Simulation summary

[r²SCAN] NaPd3Si2 (Imma): ρ = 6.71 g/cm^3, formation energy ΔE_cp relative to the most competing phases = -64 meV atom⁻¹, E_coh = 4.42 eV per atom, D(E_F) = 0.21 per eV per atom; vs measured: NaPd3Si2 (orthorhombic, Imm2): density 6.68 g/cm³ (directly measured, not X-ray density)
[r²SCAN] Zr6Al2O (Fm-3m): ρ = 5.92 g/cm^3, E_coh = 5.78 eV per atom, D(E_F) = 0.16 per eV per atom
[GGA-PBEsol] InS (Cm): ρ = 4.64 g/cm^3, formation energy ΔE_cp relative to the most competing phases = 26 meV atom⁻¹; vs measured: InS (Pnnm): density 5.18 g/cm³
[r²SCAN] Hf4Ag2AlN2 (P63/mmc): ρ = 11.28 g/cm^3, formation energy ΔE_cp relative to the most competing phases = 93 meV atom⁻¹, E_coh = 5.85 eV per atom, D(E_F) = 0.60 per eV per atom
[r²SCAN] KTa8B2Te8 (Cm): ρ = 8.19 g/cm^3, formation energy ΔE_cp relative to the most competing phases = -2 meV atom⁻¹, E_coh = 5.61 eV per atom, D(E_F) = 0.42 per eV per atom
[r²SCAN+U+rVV10] FeAsO4 (P-1): ρ = 4.15 g/cm^3, formation energy ΔE_cp relative to the most competing phases = 38 meV atom⁻¹; vs measured: FeAsO4 (monoclinic, P21/c): density 4.32 g/cm³ (single crystal, specific gravity)
[r²SCAN] CuGe2N3 (Cmc21): ρ = 6.17 g/cm^3, formation energy ΔE_cp relative to the most competing phases = 105 meV atom⁻¹, E_coh = 4.33 eV per atom
[r²SCAN+rVV10] Ga2GeTe2 (P-3m1): ρ = 5.40 g/cm^3, formation energy ΔE_cp relative to the most competing phases = 3 meV atom⁻¹, E_coh = 3.36 eV per atom